We ran v2-sregTM on AlMn<sub>2</sub>B<sub>2</sub> MAB phase and found that its magnetization M is 0.12 μ_B/atom.
When Ni<sub>3</sub>Co (P-6m2) ((0001) in-plane biaxial strain of +1%) is calculated with DFT-LDA, the magnetization M is 0.86 μ_B/atom. Experimentally, unstrained Co0.25Ni0.75 (alloy, Fm-3m) has a saturation moment per atom of 0.89 μB.
When Ni<sub>4</sub>Co<sub>4</sub>N (I4/mmm) (+3.6% uniaxial deformation along [001], cell otherwise fixed) is calculated with rev-vdW-DF2, the magnetization M is 0.83 μ_B/atom.
We ran DFT-LDA on NiPtCoCu<sub>3</sub> (P4mm) and found that its magnetization M is 0.35 μ_B/atom.